Calculated properties

1T-VSe2 (space group P-3m1), +1.6% biaxial strain in the (0001) plane
functional: HSE06+D3(BJ)
net magnetization: 0.34 μB/atom

Li2MgSiSe4 (space group I-4)
functional: DFT-r2SCAN
calculated smallest valence-to-conduction band gap at the same k-point: 3.329 eV

NaLi3Sn2O6 (space group P1)
functional: HISS
remark: doubtful: it includes the strain energy of another functional's geometry
enthalpy of mixing ΔH_mix from the C2/c end members Na2SnO3 and Li2SnO3: 20.65 meV per atom

TiNbNi8Ga2 (space group P-1, No. 2)
functional: DFT-r2SCAN
mass density: 8.693 g/cm^3
average nearest-neighbor distance: 2.506 Å
a: 4.483 Å
b lattice parameter: 5.843 Å
cell length c: 6.354 Å
mean separation ⟨d⟩ between titanium and its 12 closest neighbors: 2.561 Å

Sc3Te2Se (space group P-3m1, No. 164)
functional: LDA (VWN)
density of states within about 0.2 eV of the Fermi energy: 0.771 states/eV per atom

Pb5C3Ge2 (space group I-4m2, No. 119)
functional: PET-OMat-S (machine-learned potential)
cell volume per atom: 24.4 Å³ per atom

Ag2Cu2InSn (space group I4mm, No. 107)
functional: DFT-PBEsol
E_f: 0.04 eV/atom

BaSrHf3Se8 (space group Cm, No. 8)
functional: DFT-HSE06
calculated smallest valence-to-conduction band gap at the same k-point: 2.125 eV